DFT results

We ran r²SCAN on the 12 O atoms (those within 4 Å of the defect) at interstitial H (charge -1; as H on metal; nearest metals In at 1.8 Å, In at 1.9 Å, In at 2.6 Å, Zn at 3.2 Å and In at 3.6 Å) in amorphous InGaZnO4 generated with a cooling rate of 270 K/ps (remark: not checked against measurements; a learned potential made the glass; usually not the lowest form at this charge; without the cell's charged background, about 0.2 eV higher per unit of positive charge) and found that its average initial-state O 1s core-level binding energy shift relative to the same atoms in the defect-free structure is -0.06 eV.